subsurface interstitial O under the N-terminated ε-TaN(101̄1) surface, the most weakly bound atom of an adsorbed layer of 4.8 O atoms/nm² (4 per cell), with the others left on the surface, most stable site 2.15 to 4.3 Å deep / rev-vdW-DF2 / wavenumber ν̃ of the lowest of three localised oxygen vibrations in a static lattice 638 1/cm / frequency ν of the second stiffest of the three localized O modes with the host held fixed 666 1/cm / O vibrational frequency (highest of three modes, frozen lattice) 685 1/cm
transition state for diffusion of O into the Mo/Si-terminated tetragonal MoSi2(110) surface, the most weakly bound atom of an adsorbed layer of 5.6 O atoms/nm² (3 per cell), with the others left on the surface, between its most stable site up to 2.15 Å deep and that 2.15 to 4.3 Å deep / rev-vdW-DF2 / lower of the two O vibrational frequencies perpendicular to the path (host atoms fixed) 364 1/cm / higher of the two O vibrational frequencies perpendicular to the path (host atoms fixed) 582 1/cm
single O atom inserted into amorphous TiN, in one cell, at the most stable site, with nearby atoms Ti 1.94, Ti 1.94, Ti 2.01 Å away / DFT-r2SCAN (remark: a most stable site has a host atom moved to another place, and a lower one may have been missed; a learned potential made the glass) / wavenumber of the lowest of three localised oxygen modes in a rigid host 287 1/cm / median of the three oxygen vibration frequencies in the frozen-host approximation 392 1/cm / O vibrational frequency (frozen host, highest of three modes) 564 1/cm
interstitial oxygen impurity just beneath the (101̄0) face of ruthenium, the most weakly bound atom of an adsorbed layer of 4.3 O atoms/nm² (3 per cell), with the others left on the surface, most stable site 2.15 to 4.3 Å deep / rev-vdW-DF2 / wavenumber ν̃ of the lowest of three localised oxygen vibrations in a static lattice 606 1/cm / frequency ν of the second stiffest of the three localized O modes with the host held fixed 631 1/cm / O vibrational frequency (highest of three modes, frozen lattice) 709 1/cm
atomic O on the TiN(100) surface, 1.4 O atoms/nm², most stable site / rev-vdW-DF2 / wavenumber ν̃ of the lowest of three localised oxygen vibrations in a static lattice 160 1/cm / frequency ν of the second stiffest of the three localized O modes with the host held fixed 171 1/cm / O vibrational frequency (highest of three modes, frozen lattice) 837 1/cm
atomic O on the Ir(111) surface, the most weakly bound atom of an adsorbed layer of 15.5 O atoms/nm² (9 per cell), with the others left on the surface, most stable site / rev-vdW-DF2 (remark: metastable, as a structure with a displaced host atom lies lower) / wavenumber ν̃ of the lowest of three localised oxygen vibrations in a static lattice 450 1/cm / frequency ν of the second stiffest of the three localized O modes with the host held fixed 451 1/cm / O vibrational frequency (highest of three modes, frozen lattice) 496 1/cm